Simulation summary

HSE06@PBE predicts that Sn$_3$GeO$_8$ in C2/m, #12 (ε_[100] = -3%, uniaxial) has a calculated band gap of 2.35 eV.
LDA+U gives Ba$_2$Mn$_2$OSe$_2$F$_2$ in I4/mmm, #139 (FM ordering) a calculated band gap of 1.33 eV.
revPBE predicts that Bi$_2$TaOsO$_8$ in I$\bar{4}$, #82 has a calculated band gap of 0.00 eV.
LAK gives SnReS2Te2 in Pmn21 a calculated band gap of 0.00 eV.
PBE0@PBE gives In$_2$AlGaAs$_4$ in Pm, #6 (ε_[100] = +1.5%, uniaxial) a calculated band gap of 1.60 eV.
rev-vdW-DF2 predicts that V$_2$WMoTe$_8$ in P3m1, #156 ((0001) biaxial strain, ε$_∥$ = +1%, ε$_⊥$ = 0) has a calculated band gap of 0.00 eV.
LDA gives ScInN$_2$ in P4/mmm, #123 (ε_[110] = +2.4%, uniaxial) a calculated band gap of 0.52 eV.
WC gives TiSi$_3$O$_8$ in R3m, #160 a calculated band gap of 4.28 eV.
As measured, SiC (P63mc) has a band gap of 3.3 eV (2H, indirect). vdW-DF-C09 predicts that wurtzite SiC (from an initial WZ structure) has a calculated band gap of 2.22 eV.
LDA gives Li$_2$Be$_2$CS in P4mm, #99 a calculated band gap of 1.37 eV.
r2SCAN gives Cd2SSe in P3m1 (P3m1 order with 33% unlike pairs) a calculated band gap of 1.22 eV.
HSE06@PBE gives YAuO$_2$ in P6$_3$/mmc, #194 ((0001) biaxial strain, ε$_∥$ = +3%, ε$_⊥$ = 0) a calculated band gap of 3.63 eV.
PBE0@PBE gives Zr3GeO8 in Immm (+2% uniaxial strain along [010], other dimensions held) a calculated band gap of 4.55 eV.
PBE gives CdMg$_2$O$_3$ in P3m1, #156 a calculated band gap of 1.06 eV.
r2SCAN+rVV10 predicts that TiTa$_2$W$_2$Cr in C2/m, #12 has a calculated band gap of 0.00 eV.
r2SCAN gives MgCo$_6$Ge$_6$ in P6/mmm, #191 a calculated band gap of 0.00 eV.